First-principles data

Task: estimate the DFT-r2SCAN result for an In atom (bonded to 5 O and 1 H; to 6 O without the defect; 2.20 Å from the defect) at an O vacancy holding one H (charge +1; as H on metal; the missing O was bonded to 3 In; nearest metals In at 2.0 Å, In at 2.3 Å, In at 2.3 Å, Zn at 3.0 Å and In at 3.4 Å) in indium zinc oxide (amorphous, 5 In per 1 Zn) (remark: not checked against measurements; a learned potential made the glass; without the cell's charged background, about 0.2 eV higher per unit of positive charge; with the core hole its sign may differ).
Answer: In 1s BE shift (initial state only) vs. mean In BE of the defect-free film 0.55 eV and initial-state ΔBE(In 1s) vs. the same atom without the defect 0.59 eV

Q: What does DFT-HSE06 give for F_O in zircon-type ZrSiO4 (charge 0, spin 1/2, about Cs symmetry, nucleus: O with 1 Si at 1.62 Å and 2 Zr at 2.12 to 2.19 Å, 2.12 Å from the atom with the most spin) (remark: this charge is never the stable one)?
A: The site-projected net spin of p character (PAW sphere) is 0.001 electrons.

Q: What does DFT-HSE06 give for Bi on Si's site next to Te on Si's site in diamond cubic Si (space group Fd-3m) (charge 0, spin 1/2, about C3v symmetry, nucleus: Te with 3 Si at 2.57 to 2.58 Å and 1 Bi at 3.21 Å, part of the defect, 2.57 Å from the atom with the most spin) (remark: probably depends on the cell's size)?
A: The Voronoi spin population of the atom is 0.029 electrons, the Ns↑ − Ns↓ in the atom's PAW sphere is 0.026 electrons and the d-projected spin magnetization within the atom's PAW sphere is 0.004 electrons.

Task: estimate the r²SCAN ΔSCF on r²SCAN+rVV10 geometries result for a Si atom (bonded to 3 O and C) of intact adsorbed (3-aminopropyl)triethoxysilane on amorphous Al2O3 with 7.2 OH groups/nm² (at a coverage of 0.45/nm²) (remark: its lab check passed, but had no case like this; one small patch, and a learned potential made the glass; the surface is metastable, as it has a lower form).
Answer: BE(Si 2p3/2) relative to E_vac of the surface prior to adsorption (single-line experimental calibration) 107.14 eV

Q: What does r²SCAN+rVV10 give for the band of the antisymmetric Si-O stretch of O bonded to two Si (one mode per cell) at the reacting site after the step O-H* + SiMe3(NEt2) → O-SiMe2(NEt2)* + CH4 on amorphous SiO2 with 4.1 OH/nm² (lateral cell size 1.5 nm²) (remark: such values missed their lab check in r2SCAN+rVV10; one small patch, and a learned potential made the glass; the product may have lower forms)?
A: The harmonic wavenumber is 1151 1/cm and the harmonic band position after H → D exchange is 1150 1/cm.

Task: estimate the LAK + defect scattering theory result for one excess Si atom in NiSi (space group Pnma, #62) (on a Ni site, having kicked out the Ni atom) (remark: not checked against measurements; less reliable, as a host atom has left its site).
Answer: direction-averaged residual resistivity per atomic percent in the dilute limit 29.5 μΩ cm per at.%

Q: What does HSE06 on r²SCAN geometries give for an O atom (bonded to 3 In at 2.14 to 2.18 Å) in amorphous indium gallium zinc oxide with an atomic ratio of In:Ga:Zn = 5:1:3 (no defects, quench #6) (remark: such values missed their lab check; a learned potential made the glass)?
A: The electric quadrupole coupling constant C_Q of the O-17 nucleus is 4.51 MHz.

Task: estimate the DFT-PBEsol result for Nb_3/ZnO(10-10) (wurtzite, bare surface) (adsorption only, no surface reaction) (remark: the same calculation in r2SCAN+rVV10 missed its lab check; rests on an intact structure that is metastable against reacting with the surface; the flat form isn't level).
Answer: energy difference between heaped or upright and flat-lying structures (former minus latter) -0.49 eV

Task: estimate the r²SCAN+rVV10 result for the reaction La-O + CH3OH → La-OCH3 + H-O of one molecule with one La-O bond in amorphous LaAlO3 (at one 2.33 Å bond picked as typical, with the attacked La bonded to 7 O, and the leaving O to 1 Al and 2 La at angles of 98° and 131° to the bond) (remark: this method missed its lab check on reaction energies; a learned potential made the glass; other bonds change too; the search is unsure in glasses with a metal; the attacked bond doesn't fully break; includes a lasting rearrangement of the glass).
Answer: ΔrG at 25 °C and gas partial pressures of 1 bar each 1.78 eV, ΔrG at 400 °C and gas partial pressures of 1 bar each 2.54 eV and ΔrG at 900 °C and gas partial pressures of 1 bar each 3.50 eV

Task: estimate the r²SCAN+rVV10//rev-vdW-DF2 result for the surface reaction CH3CH2CH2(ads) → CH3CHCH2(ads) + H(ads) on ScSi(010) with mixed Sc/Si termination (c < a < b) (remark: the same calculation in rev-vdW-DF2 missed its lab check).
Answer: forward activation barrier from the adsorbed reactant 0.87 eV

Task: estimate the RPBE on r²SCAN geometries result for vacancy-mediated Sb diffusion in TiN (space group Fm-3m, #225) (N-site substitutional–vacancy pair, vacancy also on the N site) (remark: the same calculation in r2SCAN missed its lab check).
Answer: activation energy of diffusion at a fixed vacancy concentration 2.48 eV

Q: What does HSE06 on r²SCAN geometries give for a Zn atom (bonded to 5 O at 2.02 to 2.10 Å) in indium zinc oxide (amorphous, 2 In per 1 Zn) (no defects, quench #3) (remark: such values missed their lab check; a learned potential made the glass)?
A: The ⁶⁷Zn NQCC (C_Q) is 20.8 MHz.

Task: estimate the PBEsol (partly with r²SCAN force constants) + T-matrix and Boltzmann transport result for In-site vanadium in ZnInGaO4 (space group R3m, #160) (ordered model, q = +1, S = 1/2, without phonon-carrier scattering, n_def = 1×10²⁰ cm⁻³) (remark: the same calculation in r2SCAN missed its lab check on dopants that give free carriers; the defect's scattering is probably a little low; leaves out scattering by the defect's spin or reorientation; the change in the bonds probably reaches beyond the atoms calculated; the real, disordered material conducts heat much less well; sensitive to a small gap between the defect's levels).
Answer: κL (⊥ c, 300 K) 21.0 W/(m K) and κph(300 K) along c 14.7 W/(m K)

Q: What does HSE06 on r²SCAN geometries give for an O atom (bonded to 2 Ga and 1 Zn at 1.80 to 1.93 Å) in gallium zinc oxide (amorphous, 2 Ga per 1 Zn) (no defects, quench #4) (remark: such values missed their lab check; a learned potential made the glass)?
A: The electric quadrupole coupling constant C_Q of the O-17 nucleus is 5.47 MHz.

Task: estimate the CCSD(T)//ωB97X-D3(BJ) result for the abstraction reaction Si(CH3)4 + O → Si(CH2)(CH3)3 + OH in the gas phase.
Answer: heat of reaction ΔH at 298 K -2.4 kJ mol⁻¹

Q: What does DFT-HSE06 give for Ca_La in A-La2O3 (remark: a further charge may be stable; not checked against measurements)?
A: The maximum stable charge state, q_max is 1 e and the lowest stable charge state is -1 e.

Q: What does DFT-PBEsol give for Hf0.5Zr0.5O2 (polar orthorhombic Pca2₁) doped with Er on 6.25% of the cation sublattice and charge-balanced by vacancies on 1.56% of O sites (film constrained in plane to the (111) net of the polar phase, biaxially strained by +2%, own lowest-energy orientation, alloy modeled by one Hf15Zr15Er2O63 SQS) (remark: not checked against measurements)?
A: The shortest edge length of the pseudo-cubic unit cell is 5.091 angstrom, the intermediate pseudocubic lattice parameter is 5.117 angstrom and the longest pseudocubic lattice parameter is 5.291 angstrom.

Task: estimate the PBEsol on HSE06 geometries result for the (C_B–V_B) defect complex in c-BN (charge +1, spin 3/2, about Cs symmetry, nucleus: B with 4 N at 1.52 to 1.59 Å, 4.08 Å from the atom with the most spin, mean of 2 alike) (remark: the sign means little, as η is near 1).
Answer: ¹¹B quadrupolar coupling constant CQ -0.58 MHz

Task: estimate the DFT-HSE06 result for the (N_O–Li_i) defect complex in monoclinic HfO2 (space group P2_1/c, #14) (charge +1, spin 1/2, on the O site with 3 Hf at a mean 2.08 Å, about C1 symmetry, nucleus: Hf with 6 O at 2.07 to 2.23 Å, 1 N at 2.15 Å and 1 Li at 2.46 Å, 2.15 Å from the atom with the most spin) (remark: this charge is never the stable one).
Answer: Voronoi spin population of the atom -0.005 electrons, site-projected net spin of p character (PAW sphere) -0.001 electrons and d-projected spin magnetization within the atom's PAW sphere -0.008 electrons

Q: What does optB88-vdW on rev-vdW-DF2 geometries give for an ordered monolayer of the phosphonic acid C6H7O3P (R-PO(OH)2 → RPO3* + H2, R = phenyl) on pristine Ni(111) (remark: this kind of calculation missed its lab check)?
A: The grafting density σ with minimum energy per molecule (σ = 3.21, 3.85 or 4.81) is 3.85 molecules/nm².

Task: estimate the r²SCAN+rVV10//rev-vdW-DF2 result for Ru(tmm)(CO)3 adsorbed on Ru(10-15) precovered with 8.9 O per nm² (1.69 nm² cell, tmm: trimethylenemethane) (remark: the same calculation in rev-vdW-DF2 missed its lab check on clean surfaces; the layer rearranges into a higher form than its reference, and a lower one may exist; an adsorbed state may be short-lived; it may split as it lands; the layer has a lower arrangement that the search missed; the search may have missed a lower arrangement of the layer).
Answer: weakening of adsorption relative to the clean surface (positive if weaker) 2.02 eV

Task: estimate the ωB97M-V/SMD//B3LYP-D4 result for Ti-O bond breaking by OH⁻(aq) in TiO2 modeled as a Ti(OH)2F-OTi(OH)3 cluster (hydrolysis reaction, 3 additional explicit waters, etchant concentration 1 mol/L) (remark: this method missed its lab check; the change with temperature is unreliable; the metal has fewer neighbors than in many solids, so may react far more easily than its film; the metal may hold too few waters; ωB97M-V's barriers on metals are below measured ones; forms with a further bridge, which can be much lower, were left out).
Answer: Gibbs free energy barrier at 80 °C (largest rise from the reactants or any preceding minimum) 36.8 kJ mol⁻¹ and lg(k/s⁻¹) per bond from Eyring theory at 80 °C and c(etchant) = 1 mol/L 7.4

Task: estimate the DFT-r2SCAN result for an O atom (bonded to 1 In, 1 Ga and 1 Zn; 2.65 Å from the defect) at interstitial H (charge +1; as a hydroxyl; nearest metals Zn at 2.3 Å, Ga at 2.6 Å, Ga at 2.7 Å, In at 2.9 Å and Zn at 2.9 Å) in amorphous indium gallium zinc oxide with an atomic ratio of In:Ga:Zn = 1:1:4 (remark: not checked against measurements; a learned potential made the glass; without the cell's charged background, about 0.2 eV higher per unit of positive charge; with the core hole its sign may differ).
Answer: O 1s BE shift (initial state only) vs. mean O BE of the defect-free film -0.04 eV and initial-state ΔBE(O 1s) vs. the same atom without the defect 0.04 eV

Task: estimate the LC-ωPBE-D3(BJ)/SMD//B3LYP-D4 result for the process H2O + Al(OH)2(NH2)(H2O) → NH3 + Al(OH)3(H2O) in the aqueous phase (purely implicit solvation in pure water, undissociated molecules at 1 M) (remark: checked against only a few measurements).
Answer: Gibbs free energy of reaction at 25 °C 30.5 kJ mol⁻¹